Calculated properties

* ScPt2Zn3 (space group P6/mmm), -0.5% biaxial strain in the (0001) plane: PET-MAD-S 1.6 (machine-learned potential) lowest optical phonon at the zone centre (negative if imaginary) -31.88 cm⁻¹
* GeNb₃C₃Sn (space group #160): PBEsol calculated band gap 0.0 eV
* TlNbO₄ (space group #30): SevenNet-l3i5 (machine-learned potential) energy of formation -1.7 eV per atom
* In₄Al₂AsPSb₄ (space group #5), at a pressure of 2 GPa: TASK calculated smallest direct gap 1.033 eV